DFT results

When ordered Ta0.5Nb1.5GaB (space group P3m1) is calculated with r2SCAN, the electric field gradient (EFG) Vzz at tantalum nuclei is 9.07 ×10²¹ V/m², the (Vxx − Vyy)/Vzz at the Ta site is 0.00, the abs(CQ) for Ta is 695 MHz and the highest ν_NQR(Ta) is 149 MHz.

We ran r2SCAN on Sr2Au9Al3 intermetallic (space group C2/c) and found that its electric field gradient (EFG) Vzz at strontium nuclei is -1.70 ×10²¹ V/m², its (Vxx − Vyy)/Vzz at the Sr site is 0.19, its abs(CQ) for Sr is 12.6 MHz and its highest ν_NQR(Sr) is 2.09 MHz.

When TiNbZn intermetallic (space group Fmm2) is calculated with r2SCAN, the electric field gradient (EFG) Vzz at titanium nuclei is 1.19 ×10²¹ V/m², the (Vxx − Vyy)/Vzz at the Ti site is 0.16, the abs(CQ) for Ti is 7.09 MHz, the highest ν_NQR(Ti) is 1.52 MHz, the electric field gradient (EFG) Vzz at niobium nuclei is 2.72 ×10²¹ V/m² and the (Vxx − Vyy)/Vzz at the Nb site is 0.71.

When RaSbO2Cl (space group Cmcm) is calculated with r2SCAN, the electric field gradient (EFG) Vzz at radium nuclei is -2.70 ×10²¹ V/m², the (Vxx − Vyy)/Vzz at the Ra site is 0.64, the electric field gradient (EFG) Vzz at antimony nuclei is -29.8 ×10²¹ V/m², the (Vxx − Vyy)/Vzz at the Sb site is 0.29, the abs(CQ) for Sb is 392 MHz and the highest ν_NQR(Sb) is 116 MHz.

When Al2GeO4(OH)2 (space group C2/c) is calculated with r2SCAN, the electric field gradient (EFG) Vzz at aluminum nuclei is 0.87 ×10²¹ V/m², the (Vxx − Vyy)/Vzz at the Al site is 0.71, the abs(CQ) for Al is 3.08 MHz, the highest ν_NQR(Al) is 0.855 MHz, the electric field gradient (EFG) Vzz at germanium nuclei is 5.15 ×10²¹ V/m² and the (Vxx − Vyy)/Vzz at the Ge site is 0.24.

We ran r2SCAN on the calcium tin nitride CaSnN2 (space group I-42d) and found that its electric field gradient (EFG) Vzz at nitrogen nuclei is 3.77 ×10²¹ V/m², its (Vxx − Vyy)/Vzz at the N site is 0.84, its abs(CQ) for N is 1.86 MHz and its highest ν_NQR(N) is 1.79 MHz.

We ran r2SCAN on BaPd3In5 (space group Cmcm) and found that its electric field gradient (EFG) Vzz at barium nuclei is 0.24 ×10²¹ V/m², its (Vxx − Vyy)/Vzz at the Ba site is 0.83, its abs(CQ) for Ba is 1.35 MHz and its highest ν_NQR(Ba) is 0.751 MHz.

When CaMn2C2 (space group Fddd) is calculated with r2SCAN, the electric field gradient (EFG) Vzz at calcium nuclei is -1.94 ×10²¹ V/m², the (Vxx − Vyy)/Vzz at the Ca site is 0.58, the abs(CQ) for Ca is 1.91 MHz, the highest ν_NQR(Ca) is 0.395 MHz, the electric field gradient (EFG) Vzz at manganese nuclei is 4.42 ×10²¹ V/m² and the (Vxx − Vyy)/Vzz at the Mn site is 0.39.